DFT results

Crystal, Symmetry, Case, Method, Remark, Result, expt.
tetragonal KNbO3, -, "lead replacing potassium, 1 of 8 replaced", DFT-r2SCAN, "doubtful: the k-mesh, or the interpolation on it, may be too coarse", lattice constant a 4.003 Å; lattice constant c 4.005 Å; mean distance from the doped site to its 12 nearest neighbours 2.804 Å; change in volume per atom -1.117 %, -
Ba2CaMoO6, C2/m, "S substituting for O (4-fold site), 1 in 18", DFT-r2SCAN, -, lattice constant a 10.37 Å; lattice constant b 6.056 Å; lattice constant c 6.071 Å; mean distance from the doped site to its nearest neighbour 2.475 Å; change in volume per atom 4.412 %, -
Sc2Cu2In, P4/mbm, -, DFT-r2SCAN, -, lattice constant a 7.181 Å; lattice constant c 3.474 Å; density 6.151 g/cm³; mean distance to the nearest neighbour 2.666 Å; shortest distance between two atoms 2.507 Å, -
Fe2Rh3Cu, P-3m1, -, DFT-PBEsol, -, lattice constant a 4.169 Å; lattice constant c 10.20 Å; density 10.47 g/cm³; mean distance to the nearest neighbour 2.516 Å; shortest distance between two atoms 2.485 Å, -
Ga2AlSb3, Cm, "silicon replacing aluminum (site 2 of 2), 25% Si-doped", DFT-r2SCAN, -, lattice constant a 18.92 Å; lattice constant b 4.365 Å; lattice constant c 8.743 Å; mean distance from the doped site to its 4 nearest neighbours 2.652 Å; change in volume per atom 0.497 %, -
YPd2Au8, -, "(100)-oriented film, ~7 Å thick, indexed on the ordered crystal's axes", DFT-PBEsol, -, lattice constant a 4.066 Å; lattice constant b 6.480 Å; mean distance to the nearest neighbour 2.726 Å; height between the outermost atoms 5.926 Å, -
Lu2Ga2B4O11N, P1, -, DFT-HSE06, -, lattice constant a 4.725 Å; lattice constant b 4.747 Å; lattice constant c 10.64 Å, -
PdTl2Cl6, Fm-3m, "tin replacing thallium, 1 of 8 replaced", DFT-PBEsol, -, lattice constant a 9.626 Å; change in volume per atom -1.143 %, -
La4RuZn2, C2/m, -, DFT-r2SCAN, -, lattice constant a 11.67 Å; lattice constant b 5.276 Å; lattice constant c 7.877 Å; density 7.187 g/cm³; mean distance to the nearest neighbour 2.770 Å; β of the conventional cell 131.4 °, -
La3MoO6, R-3, -, DFT-HSE06, not the ground state, lattice constant a 10.06 Å; lattice constant c 11.13 Å, -
Cd4Se3Te, Pc, "sulfur replacing selenium (site 1 of 3), 1 of 12 replaced", DFT-r2SCAN, -, lattice constant a 8.427 Å; lattice constant b 7.623 Å; lattice constant c 8.422 Å; mean distance from the doped site to its 4 nearest neighbours 2.576 Å; change in volume per atom -0.783 %, -
Cr15Ge, Pm-3m, -, DFT-PBEsol, -, lattice constant a 5.653 Å, -
InAl2P3, Cc, -, DFT-r2SCAN, -, lattice constant a 6.870 Å; lattice constant b 11.92 Å; lattice constant c 6.865 Å, -
Sb2AsSe2, C2/m, "P substituting for Sb (3-fold site), 1 in 12", r²SCAN+D3(BJ), -, lattice constant a 11.13 Å; lattice constant b 3.989 Å; lattice constant c 12.98 Å; mean distance from the doped site to its 3 nearest neighbours 2.369 Å; change in volume per atom -1.075 %, -
FeNi5P, P4/mmm, "ruthenium replacing iron, 1 of 4 replaced", DFT-r2SCAN, -, lattice constant a 3.575 Å; lattice constant c 6.196 Å; mean distance from the doped site to its 12 nearest neighbours 2.533 Å; change in volume per atom 0.965 %, -
Ga3N2P, I-4m2, -, DFT-r2SCAN, -, lattice constant a 3.432 Å; lattice constant c 14.26 Å, -
CrWN2, Cm, -, DFT-PBEsol, -, lattice constant a 4.910 Å; lattice constant b 2.875 Å; lattice constant c 5.507 Å, -
Hg4Zn3Te7, Cm, -, DFT-r2SCAN, -, lattice constant a 7.797 Å; lattice constant b 4.501 Å; lattice constant c 26.00 Å, -
RbEuS2, R-3m, -, DFT-PBEsol, -, lattice constant a 4.129 Å; lattice constant c 22.55 Å, "a = 4.119, c = 22.84 Å (α-NaFeO2 type, X-ray diffraction)"
Pb6S5Se, P-3m1, -, DFT-r2SCAN, -, lattice constant a 4.247 Å; lattice constant c 20.81 Å, -
Cr3Si, Pm-3n, "Mn substituting for Cr, 1 in 24", DFT-r2SCAN, -, lattice constant a 4.469 Å; mean distance from the doped site to its 14 nearest neighbours 2.595 Å; change in volume per atom -0.202 %, -
Pd2NiTe4, C2/m, -, DFT-r2SCAN, -, lattice constant a 12.91 Å; lattice constant b 4.112 Å; lattice constant c 6.975 Å, -
Sr5Tl3, Fmmm, -, DFT-r2SCAN, -, lattice constant a 12.48 Å; lattice constant b 12.48 Å; lattice constant c 16.17 Å, -
Ba2Ca2SbBiS, I4mm, -, DFT-r2SCAN, -, lattice constant a 5.268 Å; lattice constant c 18.17 Å, -
SiO2, P1, "S substituting for O (site 8 of 8), 1 in 40", DFT-PBEsol, -, lattice constant a 4.917 Å; lattice constant b 7.171 Å; lattice constant c 7.123 Å; mean distance from the doped site to its 2 nearest neighbours 2.110 Å; change in volume per atom 1.295 %, -
YRhAu2, I-4m2, -, DFT-r2SCAN, -, lattice constant a 4.203 Å; lattice constant c 8.307 Å; density 13.26 g/cm³; mean distance to the nearest neighbour 2.954 Å; shortest distance between two atoms 2.954 Å, -
Ir7Cd, Immm, -, DFT-r2SCAN, -, lattice constant a 5.493 Å; lattice constant b 5.498 Å; lattice constant c 7.771 Å; density 20.63 g/cm³; mean distance to the nearest neighbour 2.747 Å; mean distance from Cd to its 12 nearest neighbours 2.748 Å, -
Cd2Hg2SSe3, P3m1, -, DFT-r2SCAN, -, lattice constant a 4.313 Å; lattice constant c 14.06 Å, -
CoAg, P-3m1, "nickel replacing cobalt (3-fold site), 6.25% Ni-doped", DFT-PBEsol, -, lattice constant a 2.673 Å; lattice constant c 17.72 Å; mean distance from the doped site to its 3 nearest neighbours 2.403 Å; change in volume per atom -0.268 %, -
WMoTe4, P-6m2, "iodine replacing tellurium (next to 3 Mo), 1 of 16 replaced", r²SCAN+rVV10, -, lattice constant a 3.553 Å; mean distance from the doped site to its 3 nearest neighbours 2.788 Å; change in volume per atom 0.206 %, -
Ag2La4HgSn, Pmmm, -, DFT-r2SCAN, -, lattice constant a 3.821 Å; lattice constant b 7.717 Å; lattice constant c 7.882 Å, -
YAgAl, P31m, "magnesium replacing silver (next to 6 Al and 3 Y), 1 of 9 replaced", DFT-r2SCAN, -, lattice constant a 7.255 Å; lattice constant c 4.239 Å; mean distance from the doped site to its 9 nearest neighbours 2.881 Å; change in volume per atom 0.980 %, -